Computed values

Q: What does DFT (r2SCAN) give for interstitial H (charge -1) in amorphous 1:2:1 indium-gallium-zinc oxide (remark: not checked against measurements; a learned potential made the glass; with the core hole its sign may differ; most sites include a lasting rearrangement of the glass; most sites probably have a lower form)?
A: The scatter (1σ) of the initial-state O 1s binding-energy shift among 31 sites, each averaged over the O within 4 Å of the defect, relative to the same atoms without it is 0.12 eV.